First-principles data

At the r2SCAN+rVV10 level, one N atom on free-standing graphene with a divacancy whose 4 rim atoms each carry one H (at its landing site) (remark: an electronic state is unsure) shows a harmonic wavenumber of the guest with the sheet held still (highest mode) of 826 cm-1, a harmonic wavenumber of the guest with the sheet held still (2nd highest mode) of 707 cm-1 and a harmonic wavenumber of the guest with the sheet held still (3rd highest mode) of 372 cm-1.
According to r2SCAN+rVV10, a single S atom on a pristine freestanding 1H-WSe2 monolayer (at its landing site) (remark: within the noise) has a harmonic wavenumber of the guest with the sheet held still (2nd highest mode) of 92 cm-1 and a harmonic wavenumber of the guest with the sheet held still (3rd highest mode) of 86 cm-1.